Computed values

Calculations on Ni₃FeB₄ in #6 with r2SCAN yield a density of states within about 0.4 eV of the Fermi level of 0.319 states/eV per atom, a spin polarisation near the Fermi level of -9.06 % and a largest spin moment on one atom of 1.641 μB.